Calculated properties

compound; space group; theory; remark; alloy formation enthalpy from the C2/c parent compounds BaHfSiO5 and BaZrSiO5 [meV/atom]
Ba2HfZrSi2O10; P-1; vdW-DF; doubtful: the cell and its end members may not have kept one structure; -5.744